Calculated properties

Calculations on CH₂CHCH₂* + O* → CH₂CCH₂* + OH* on Ru(0001) with RPBE//rev-vdW-DF2 (remark: not checked against measurements) yield a reaction energy with each species adsorbed separately of 0.53 eV.

With r²SCAN+rVV10//rev-vdW-DF2, we obtain for CH3CH2CHC adsorbed on Co(0001) (remark: the same calculation in rev-vdW-DF2 missed its lab check) an energy of formation from CH₄(g) and H₂(g) of 3.59 eV.

Calculations on a Ti_{B} center in zinc-blende boron arsenide (neutral charge state, 1 unpaired electron, off-site Ti, resembling a vacancy–interstitial pair) with PBEsol (partly with r²SCAN force constants) + T-matrix and Boltzmann transport (remark: the same calculation in r2SCAN missed its lab check; leaves out scattering by the defect's spin or reorientation; rough, as its electronic state depends on the k-points; sensitive to a small gap between the defect's levels) yield a defect concentration at which κ_latt(300 K) is 10% below its defect-free value of 2.3e+17 cm⁻³ and a defect concentration at which κ_latt(300 K) is 50% below its defect-free value of 2.3e+18 cm⁻³.

Calculations on a surface O atom (bonded to Si, and to Si of the adsorbate; 0.4 Å below the adsorbate-free surface's top heavy atom) beside the adsorbed product of the step O-H* + SiMe3Cl → O-SiMe2Cl* + CH4 on (101) face of alpha-cristobalite SiO₂ carrying 4.9 hydroxyls per square nanometre as single silanols (surface concentration Γ = 0.61 nm⁻²) with PBEsol ΔSCF on r²SCAN+rVV10 geometries (remark: its lab check passed, but had no case like this; the product may have lower forms) yield an O 1s core ionization energy (relative to the vacuum level of the surface with no adsorbate, calibrated using one experimental peak) of 537.94 eV and a XPS chemical shift of O 1s from the substrate component of 0.00 eV.

With rev-vdW-DF2//r²SCAN+rVV10, we obtain for SnCl₄ adsorbed on H-terminated Si(100)-(2×1) with one H per dimer atom (coverage 0.85 per nm², reacted: split into SnCl3 (on Si) and Cl (on Si), 1 Sn-Cl bond opened) (remark: not checked against measurements; other products may be lower) an energy of reactive adsorption from the gas phase, negative for exothermic adsorption of -1.15 eV.

With PBEsol ΔSCF on r²SCAN+rVV10 geometries, we obtain for a surface O atom (bonded to 2 H and Ga; donating 2 H bonds to O; level with the surface's top heavy atom; one of 3 alike) of GaN(0001) slab with a mixed top termination of 75% Ga–OH and 25% Ga–H₂O (remark: its lab check passed, but had no case like this; the slab has an unscreened polarization field; the surface is metastable, as it has a lower form) a binding energy Eb of the oxygen 1s level with respect to the vacuum level on a scale anchored to one measured peak of 538.10 eV.

Calculations on the reaction O-H* + Ru(EtCp)2 → O-Ru(EtCp)* + EtCpH (Ru(EtCp)2 = bis(ethylcyclopentadienyl)ruthenium) at a full inhibitor layer of ethanol (bound by EtOH + OH* → C2H5O* + H2O; 5.9 per nm²), less one molecule per cell, on amorphous HfO2 with 6.7 OH per nm² (1.19 nm² cell, gas at 10 Pa) with transition-state theory on ωB97M-V//r²SCAN+rVV10 (remark: not checked against measurements; one patch of a glass that a learned potential made; with estimated vibrations) yield an Ea for desorption of the gaseous product (Arrhenius, 250 °C) of 0.73 eV and a log10 of the rate coefficient for desorption of the gaseous product in s⁻¹ at 250 °C of 11.7.

With B3LYP-D4/C-PCM, we obtain for the first transition state in the aqueous cleavage of the Si-H bond of Si(OSiH3)3-H (a cluster model of silicon's native oxide) by water (3 further explicit waters, in pure water, associative path; at this point: Si-O forms and 2 H transfers) an interatomic distance r(Si-H) for the bond to the departing group of 1.483 Å, an abs(ν_imag) of 388 cm-1, an interatomic distance r(Si-O) for the developing bond of 1.804 Å and an angle between the forming bond and the leaving-group bond of 85 degrees.

With RPBE//PBE0-D3(BJ), we obtain for the gas-phase reaction CH3NCO → CH3N + CO (remark: not checked against measurements) a ΔH_rxn at 298 K of 320.1 kJ mol⁻¹.

With transition-state theory on rev-vdW-DF2//r²SCAN+rVV10, we obtain for the reaction [C2H5O]* + MoCl5 → Cl* + [C2H5O]MoCl4 at a full inhibitor layer of ethanol (bound by EtOH → C2H5O* + ½ H2; 6.7 per nm²) on clean tungsten (110) surface (cell footprint 1.48 nm², gas pressure set to 10 Pa) (remark: not checked against measurements; a lower path may exist; each molecule is taken to wait as the bound ion; from a constrained structure, not a true saddle; other bonds change too; the adsorbed precursor is ionized, so this holds only at about one per cell; the separated products may be too high; with estimated vibrations) a lg(r_net / s⁻¹) per site, competing pathways excluded, T = 250 °C of -5.4, a lg(r_net / s⁻¹) per site, competing pathways excluded, T = 400 °C of -2.9 and a lg(r_net / s⁻¹) per site, competing pathways excluded, T = 550 °C of -2.6.

Calculations on an In atom (neighbours O at 2.11, 2.19, 2.21, 2.23, 2.25, 2.28 and 2.51 Å; nearest metal Ga at 3.02 Å; 3.18 Å from the defect) at interstitial H (charge 0; as H on metal; nearest metals In at 2.1 Å, Ga at 2.7 Å, In at 2.8 Å, In at 3.2 Å and Ga at 3.2 Å) in a-InGaO (In:Ga = 2:1) with HSE06 on r²SCAN geometries (remark: a learned potential made the glass; the structure isn't a minimum in HSE06; this method's Ga and In couplings were 30 to 70% too small in two measured radicals; the isotropic part lacks core polarization; this form is never the stable one in HSE06) yield a ¹¹⁵In hyperfine tensor average (Axx + Ayy + Azz)/3 of -29.3 MHz, a smallest-magnitude principal value of the ¹¹⁵In hyperfine tensor of -28.8 MHz, a ¹¹⁵In hyperfine coupling tensor principal component (intermediate in magnitude) of -29.3 MHz and a largest-magnitude principal value of the ¹¹⁵In hyperfine tensor of -29.8 MHz.

With rev-vdW-DF2, we obtain for the Si-terminated C54-TiSi₂(111) surface with one Si atom at 0.6 Å depth replaced by Sb (axis convention a < b < c, Sb relaxes away from the substitutional site) (remark: this method missed its lab check on pure metals; the clean surface is partly reconstructed) a ΔE_sub (Sb from SbH₃(g) − 3/2 H₂(g), Si to Si(s)) of -1.74 eV and a segregation energy E_seg with respect to the same type of site at a depth of 4.4 Å (negative if this site is favoured) of -1.45 eV.

With r²SCAN + Boltzmann transport with electron-phonon scattering, we obtain for BaCd (space group Pm-3m) (remark: this method missed its lab check) a ρph(295 K) of 25.9 micro-ohm cm and a carrier mean free path of the electrons at 295 K, as the ρλ product over the electron-phonon resistivity of 6.11 nm.

Calculations on D022 NbPd₃ with RPBE (remark: not checked against measurements) yield an electron-phonon interaction constant lambda of 0.253, an electron–phonon transport coupling parameter λtr for current along a of 0.249, a transport EPC constant λtr (c axis) of 0.239 and a logarithmically averaged phonon energy ħω_log of 15.8 meV.

Calculations on an In atom (bonded to 5 O; 3.16 Å from the defect) at an O vacancy (charge +2; the missing O was bonded to 3 In; nearest metals In at 2.1 Å, In at 2.2 Å, In at 2.2 Å, Zn at 3.0 Å and In at 3.2 Å) in amorphous InGaZnO₄ with LAK on r²SCAN geometries (remark: such values missed their lab check, which had only other elements; a learned potential made the glass) yield an indium-115 quadrupolar coupling C_Q of 189 MHz.

Calculations on Si:B (Fd-3m, 3.12 at.% substitutional, N_B = 1.5×10²¹ cm⁻³) (periodic charge-neutral doping, pristine r2SCAN lattice constants, SOC not included) with HSE06 on r²SCAN geometries (remark: not checked against measurements) yield a height of the valence-band maximum (VBM) above the Fermi energy of 0.398 eV and a Fermi level position below the conduction band minimum of 1.488 eV.

Calculations on Int2 (InCl₂(H₂O)-SbH₂ + H₃PO₄, In–Sb cleavage, InSb cluster model, aq.) (3 further explicit waters, etchant at 1 mol/L, a path on which the metal first binds the new group; at this point: with the bond whole and a new group other than water on the metal) with ωB97M-V/SMD//B3LYP-D4 yield an In(central)–Sb(leaving) Wiberg index of 0.56, a q_IAO(central In) of 1.15 e and a net atomic charge of the leaving Sb from IAO population analysis of 0.57 e.

Calculations on an O atom (bonded to 4 In; 3.94 Å from the defect) at an O vacancy (charge 0; the missing O was bonded to 1 In and 2 Ga; nearest metals Ga at 1.5 Å, In at 1.9 Å, Ga at 2.4 Å, Ga at 2.7 Å and Ga at 3.5 Å) in a-InGaO (In:Ga = 3:1) with r²SCAN (remark: not checked against measurements; a learned potential made the glass; with the core hole its sign may differ) yield an initial-state chemical shift of the O 1s binding energy from its mean in the defect-free film of -0.51 eV and an initial-state ΔBE(O 1s) vs. the same atom without the defect of -0.23 eV.

With r²SCAN+rVV10, we obtain for H₂/porous h-BN (one molecule, free-standing monolayer, one six-atom ring removed, one H on each of the 6 pore-edge atoms) (at the penetration transition state) a center-of-mass height h_COM measured from the sheet midplane of 0.11 Å, an in-plane c.m. offset from the middle of the defect of 0.17 Å, an acute angle between the molecule's axis and the sheet's normal of 4 degrees, a net molecular charge (Bader) of 0.01 e, a shortest distance from the molecule's H to the sheet's H of 1.85 Å and a H-H bond length in the molecule of 0.738 Å.

With PBEsol on r²SCAN geometries, we obtain for the model's 3 Mo atoms bonded to eight Mo and three O in the electrode in a stack of m-HfO₂(010) between two Mo(110) contacts (5.6 extra O/nm²) (remark: atoms' shifts narrowly missed their lab check; one small model of the interface) a mean initial-state Mo 3d BE shift vs. the mean BE inside the electrode of 0.60 eV, a minimum initial-state contribution to the Mo 3d binding-energy shift, measured from the mean line inside the electrode of 0.55 eV and a highest Mo 3d binding energy shift without final-state screening, with zero at the mean line in the electrode interior of 0.69 eV.

With optB88-vdW//rev-vdW-DF2, we obtain for the dissociation of adsorbed AlHBr₂ into adsorbed AlBr₂ and H on the Al/Sc-terminated Al₃Sc(111) surface (remark: the same calculation in rev-vdW-DF2 missed its lab check) an Ea from the adsorbed reactant of 0.18 eV and an energy of the activated complex relative to the reactant in the gas phase of -1.74 eV.

Calculations on loss of neutral SiH₃ on electron ionization of gas-phase Rh(SiH₃) to leave Rh⁺ and 2 free electrons with B2GP-PLYP-D3(BJ)//ωB97X-D3(BJ) (remark: not checked against measurements; an atom's spin-orbit lowering may be too small) yield a thermochemical threshold at 0 K of 10.23 eV.

Calculations on Si substitutional at the W site of freestanding single-layer WSi₂N₄ with HSE06 (remark: such sites, shapes and spins missed their lab check) yield a total spin magnetisation (q = +1) of 1 Bohr magnetons, a total spin magnetisation (q = -1) of 1 Bohr magnetons and a total spin magnetisation (q = -2) of 0.0 Bohr magnetons.

With RPBE on rescaled r²SCAN geometries, we obtain for a suspended (110)-oriented film, 0.41 nm in thickness, of iridium (space group Fm3̄m, no. 225) (thickness of 3 atomic planes) (remark: this method missed its lab check on elements' work functions) a Φ of 4.65 eV.

With r²SCAN+rVV10, we obtain for Sr-substituted polar orthorhombic HfO₂ with Sr on 3.12% of cation sites and 1.56% of the O sites vacant to compensate it (film constrained in plane to the (001) net of the polar phase, biaxially strained by -3%, own lowest-energy orientation, alloy modeled by one Hf₃₁SrO₆₃ SQS) a mean qB(Sr) of 1.58 e, a mean qB(Hf) of 2.72 e and a mean qB(O) of -1.36 e.

Calculations on rhodium metal (space group Fm3̄m, no. 225) (under uniaxial tension along [100], all other stress components relaxed) with r²SCAN (remark: run without spin, though a magnetic state lies lower at the highest stress; past the first instability in r2SCAN) yield a relative change in volume ΔV/V0 under 27.5% tensile strain of 12.9 %, a relative change in volume ΔV/V0 under 30% tensile strain of 14.3 %, a relative change in volume ΔV/V0 under 32.5% tensile strain of 15.7 %, a relative change in volume ΔV/V0 under 35% tensile strain of 17.2 % and a relative change in volume ΔV/V0 under 37.5% tensile strain of 18.7 %.

With r²SCAN+rVV10//rev-vdW-DF2, we obtain for the reaction Al(CH3)2* → Al(CH3)* + CH3* on Mo(321) (remark: the same calculation in rev-vdW-DF2 missed its lab check) an Ea from the adsorbed reactant of 0.06 eV.

With a collision-limit estimate on ωB97M(2)//PBE0-D3(BJ), we obtain for the gas-phase reaction SiMe3Et → SiMe2Et + Me (remark: not checked against measurements) a log10 of the upper limit to the high-pressure-limit rate constant (s⁻¹) at 200 °C of -24.4, a log10 of the upper limit to the high-pressure-limit rate constant (s⁻¹) at 300 °C of -16.8 and a log10 of the upper limit to the high-pressure-limit rate constant (s⁻¹) at 400 °C of -11.6.

With PBEsol ΔSCF on r²SCAN+rVV10 geometries, we obtain for a Hf atom (bonded to 3 N and 5 C, and to N of the surface) of intact adsorbed HfCp(NMe2)3 on uncovered, distorted (100) face of TaN in its cubic phase (surface concentration Γ = 0.65 nm⁻²) (remark: its lab check passed, but had no case like this; the thin slab distorts; the surface is metastable, as it has a lower form; the slab is probably too thin, so it may be 0.4 eV off; its calibration, in a metal, may not carry over; a bond of the surface opens; less sure for a transition metal in a compound) a BE(Hf 4f7/2) relative to the Fermi edge with single-line experimental calibration of 15.51 eV.

With rev-vdW-DF2, we obtain for CNH adsorbed on NiAl(110) exposing both Al and Ni atoms (remark: this method missed its lab check) an E_f [CH₄(g)/NH₃(g)/H₂(g) reference] of 2.03 eV.

With PBEsol, we obtain for polar orthorhombic (Pca21) ZrO2 with Ce on 6.25% of the cation sites ((001) film at -2% biaxial strain, one quasi-random Zr30Ce2O64 cell, single domain, axis 1 the long one and 3 along the polarization as counted from fluorite) (remark: not checked against measurements) an elastic stiffness constant C44 of 82 GPa, an elastic stiffness constant C55 of 89 GPa and an elastic stiffness constant C66 of 131 GPa.

With PBE0-D3(BJ)/SMD//B3LYP-D4 with no outer waters, we obtain for the aqueous complexation equilibrium Cu(H₂O)₄⁺ + C₃H₄N₂ = Cu(C₃H₄N₂)(H₂O)₂⁺ + 2 H₂O (ligand, in any protonation state: imidazole) (remark: the same calculation in ωB97M-V/SMD missed its lab check; the method's mean absolute error on like measurements is 8.8 log units) a log10 of the stability constant at 25 °C of 8.3.